PbBi2S4 [R-3m, no. 166] / r2SCAN+rVV10 (remark: without LO-TO splitting) / ω_max(Γ): 260 cm⁻¹
Cd2Fe3Si [R-3m, no. 166], +1.6% biaxial strain in the (0001) plane / DFT (LDA) / total magnetic moment per atom: 0.88 Bohr magnetons per atom
NiSi [P4/nmm] / LAK / near-Fermi-level density of states (DOS, window half-width ≈ 0.2 eV): 0.278 states/eV per atom / avg. Fermi velocity vF: 5.869 10⁵ m/s
TaMo6 [R-3m] / LDA (VWN) / theoretical bandgap: 0.00 eV
Eu2Pd4AsP3 [Amm2, no. 38] / HSEsol / theoretical bandgap: 0.00 eV
FeNiPt8 [P2/m, no. 10] / DFT-PBEsol / avg. distance from Fe to its 12 NNs: 2.659 angstrom / avg. distance from Ni to its 12 NNs: 2.658 angstrom
Zr8Co2NiPt [P422] / MS-PBEl / formation enthalpy: -0.42 eV atom⁻¹
Fe7Ga [I4/mmm, no. 139], +3% biaxial strain in the (110) plane / DFT (r2SCAN) / perpendicular strain ε⊥ along the (110) normal: -3.795 %
CaCd2Zn2Te5 [R3m] / GW (G0W0@r2SCAN) / theoretical bandgap: 1.78 eV
BaAg2GaGe [I4mm] / DFT (LDA) / softest optical mode frequency at q = 0 (negative if unstable): 40.43 cm⁻¹
RuRhZnSn [F-43m, no. 216] / DFT-PBEsol (remark: without LO-TO splitting) / ω_max(Γ): 211 cm⁻¹
scheelite scandium vanadate, +0.75% biaxial strain in the (001) plane / DFT (r2SCAN) / perpendicular strain ε⊥ along the (001) normal: -0.692 %
ilmenite-type magnesium metagermanate / DFT-PBEsol / bulk elastic modulus: 178 GPa; vs experiment: bulk modulus 195 GPa (ilmenite, powder, isothermal, diamond anvil cell XRD)
indium oxide (In2O3) [C2/m, no. 12] / DFT (r2SCAN) / theoretical bandgap: 1.56 eV; vs experiment: In2O3 (Ia-3): band gap 2.72 eV (single crystal, indirect, optical absorption)
antimony pentasulfide (Sb2S5) [Fdd2, no. 43] / DFT-PBEsol / electron effective mass m*: 0.96 m_e
zinc silicon nitride (ZnSiN2) [R-3m, no. 166], +1% uniaxial strain along [0001] / DFT (r2SCAN) / a-axis length: 2.817 angstrom / unit-cell parameter c: 15.06 angstrom / D_calc: 5.846 g/cm^3 / avg. NN distance rNN: 1.990 angstrom / shortest bond length from Zn to its first coordination sphere: 2.211 angstrom / distance from zinc to the furthest atom in its first coordination sphere: 2.211 angstrom